DFT results

Within r²SCAN, a Ga atom (bonded to 4 O; 3.54 Å from the defect) at an O vacancy (charge 0; the missing O was bonded to 3 Ga; nearest metals Ga at 1.6 Å, Ga at 1.7 Å, Zn at 3.4 Å, Zn at 3.4 Å and Ga at 3.5 Å) in amorphous GaZnO_x (Ga/Zn = 2/1) (remark: not checked against measurements; a learned potential made the glass; includes a lasting rearrangement of the glass; with the core hole its sign may differ) is found to have a Ga 1s XPS binding energy shift (initial-state approximation) referenced to the mean of all Ga sites in the defect-free film of 0.14 eV and a Ga 1s binding energy shift without final-state effects, relative to the same atom in the absence of the defect of 0.18 eV.